First-principles data

Compound; Space group; Case; Theory; Theoretical ε(lowest unoccupied) − ε(highest occupied) [eV]
Ga2AlN2P; Cm; Zn substituting for Al (site 2 of 2), 25% Zn; WC; 0.000
ZnSiN2; P3m1, #156; substitutional O on the N site (O_N) (next to 3 Si and 1 Zn), substitution level 1/18; DFT-PBE; 0.000
TiHf2S3Se3; P3m1, #156; -; PBE+D3(BJ); 0.000
GaIn4As2Sb3; Cm, #8; neutral vacant In site (Va_In) (site 4 of 4), periodic cell with 30 atoms; r2SCAN+rVV10; 0.000